PBEsol gives a neutral Al-on-As antisite (site 1 of 2) in In2Al2NAs3 (space group Amm2) (32-atom cell, from the pure elements) a formation energy of 1.60 eV. PBEsol gives the neutral hydrogen interstitial in LaPdGa (space group #187) (36-atom cell, chemical potentials of the pure elements) a formation energy of -0.40 eV. r2SCAN predicts that a neutral Sb vacancy in YZnSbO (space group P4/nmm) (32-atom cell, from the pure elements) has a formation energy of 1.53 eV. PBEsol gives a neutral vacancy on the nickel sublattice (12-fold site) in Ni2CuAl5 (space group #160) (32-atom cell, chemical potentials of the pure elements) a formation energy of 1.33 eV. LDA predicts that a neutral Na interstitial in Na2Ga2GeS6 (space group Fdd2) (44-atom cell, from the pure elements) (remark: doubtful: it includes the strain energy of another functional's geometry) has a formation energy of -0.17 eV. r2SCAN+rVV10 predicts that the neutral oxygen interstitial in TlCoCl3 (space group #194) (30-atom cell, chemical potentials of the pure elements) (remark: doubtful: it includes the strain energy of another functional's geometry) has a formation energy of 0.35 eV. r2SCAN predicts that a neutral vacancy on the hafnium sublattice (next to 3 C and 3 N) in Hf2Nb4CN5 (space group #156) (48-atom cell, chemical potentials of the pure elements) has a formation energy of 4.12 eV. PBEsol gives a neutral V-on-Bi antisite (site 2 of 2) in Bi4V2O11 (space group P-1) (34-atom cell, from the pure elements) a formation energy of -1.32 eV. MACE-MPA-0 (machine-learned potential) predicts that a neutral Ru-on-Ta antisite in TaRu2Fe (space group Fm-3m) (32-atom cell, from the pure elements) has a formation energy of 2.29 eV. PBEsol predicts that a neutral vacancy on the arsenic sublattice (site 2 of 2) in ordered La4As2.5P0.5 (space group #82) (28-atom cell, chemical potentials of the pure elements) has a formation energy of 3.83 eV. rev-vdW-DF2 predicts that a neutral platinum-on-selenium antisite defect in La2PtSe (space group #194) (32-atom cell, chemical potentials of the pure elements) (remark: doubtful: it includes the strain energy of another functional's geometry) has a formation energy of 2.12 eV. optB88-vdW predicts that a neutral native strontium interstitial in Sr3MgAg8 (space group #8) (36-atom cell, chemical potentials of the pure elements) (remark: doubtful: it includes the strain energy of another functional's geometry) has a formation energy of 0.82 eV. HSE06 gives a neutral O interstitial in MgScZr (space group P4/nmm) (24-atom cell, from the pure elements) (remark: doubtful: it includes the strain energy of another functional's geometry) a formation energy of -5.67 eV. HSE06 gives a neutral tellurium-on-zinc antisite defect in KLiZnTe2 (space group #119) (25-atom cell, chemical potentials of the pure elements) (remark: doubtful: it includes the strain energy of another functional's geometry) a formation energy of 2.57 eV. r2SCAN+SOC gives the neutral helium interstitial in SrMg7Al5 (space group #8) (26-atom cell, chemical potentials of the pure elements) (remark: doubtful: it includes the strain energy of another functional's geometry) a formation energy of 1.84 eV. MS-PBEl predicts that a neutral molybdenum-on-tungsten antisite defect (next to 8 W) in TaW5Mo2 (space group #139) (32-atom cell, chemical potentials of the pure elements) (remark: doubtful: it includes the strain energy of another functional's geometry) has a formation energy of 0.01 eV. r2SCAN gives a neutral native oxygen interstitial in fluorite PuO2 (supercell size: 24 atoms, chemical potential limit: Pu-rich) a formation energy of 5.65 eV. PET-OMAD-S (machine-learned potential) predicts that a neutral vacancy on the sulfur sublattice (site 3 of 10) in NbW4S10 (space group #8) (30-atom cell, chemical potentials of the pure elements) (remark: doubtful: it includes the strain energy of another functional's geometry) has a formation energy of 3.39 eV. MACE-MPA-0 (machine-learned potential) gives a neutral vacancy on the tantalum sublattice (next to 5 Se and 1 Te) in ordered TaMoSe2.5Te1.5 (space group #1) (24-atom cell, chemical potentials of the pure elements) (remark: doubtful: it includes the strain energy of another functional's geometry) a formation energy of 3.00 eV. r2SCAN gives a neutral nickel-on-ruthenium antisite defect in Sc2Ru3Ni (space group #166) (24-atom cell, chemical potentials of the pure elements) a formation energy of -0.04 eV. HSE06 gives a neutral Si vacancy (site 4 of 4) in Co5Ni3Si4 (space group Pm) (24-atom cell, from the pure elements) (remark: doubtful: it includes the strain energy of another functional's geometry) a formation energy of -2.19 eV. r2SCAN predicts that a neutral hafnium-on-titanium antisite defect (site 1 of 3) in Ti5Hf2C2N5 (space group #12) (42-atom cell, chemical potentials of the pure elements) (remark: doubtful) has a formation energy of 0.04 eV. PET-OMat-S (machine-learned potential) predicts that a neutral vacancy on the indium sublattice in ordered In0.5Ga0.5P (space group #166) (32-atom cell, chemical potentials of the pure elements) has a formation energy of 2.19 eV. SevenNet-l3i5 (machine-learned potential) gives a neutral native lead interstitial in shandite-type Pd3Pb2Se2 (28-atom cell, chemical potentials of the pure elements) a formation energy of 1.54 eV. OFR2 gives a neutral germanium-on-selenium antisite defect (site 2 of 7) in ordered Sn0.125Ge0.875Se0.875Te0.125 (space group #6) (32-atom cell, chemical potentials of the pure elements) (remark: doubtful: it includes the strain energy of another functional's geometry) a formation energy of 2.11 eV. HSE06 predicts that a neutral gallium-on-silicon antisite defect (5-fold site) in La2Ir4GaSi3 (space group #115) (30-atom cell, chemical potentials of the pure elements) (remark: doubtful: it includes the strain energy of another functional's geometry) has a formation energy of 0.82 eV. PBEsol predicts that a neutral tellurium-on-copper antisite defect in LaCu2BiO2Te2 (space group #99) (32-atom cell, chemical potentials of the pure elements) has a formation energy of 2.05 eV. HSE06 predicts that a neutral barium-on-magnesium antisite defect in BaMg2InGa (space group #107) (25-atom cell, chemical potentials of the pure elements) (remark: doubtful: it includes the strain energy of another functional's geometry) has a formation energy of 1.28 eV. HSE06 predicts that a neutral vacancy on the nitrogen sublattice in Ti4Si2CN (space group #164) (32-atom cell, chemical potentials of the pure elements) (remark: doubtful: it includes the strain energy of another functional's geometry) has a formation energy of 4.28 eV. r2SCAN+D3(BJ) predicts that a neutral germanium-on-iridium antisite defect (6-fold site) in Ti4Ir7Ge6 (space group #229) (34-atom cell, chemical potentials of the pure elements) has a formation energy of 5.15 eV. BLYP predicts that a neutral vacancy on the bismuth sublattice in NaLi2LaBi2 (space group #12) (24-atom cell, chemical potentials of the pure elements) (remark: doubtful: it includes the strain energy of another functional's geometry) has a formation energy of 3.25 eV. HSE06 gives the neutral hydrogen interstitial in BaIrPdO6 (space group #149) (27-atom cell, chemical potentials of the pure elements) (remark: doubtful: it includes the strain energy of another functional's geometry) a formation energy of -1.46 eV.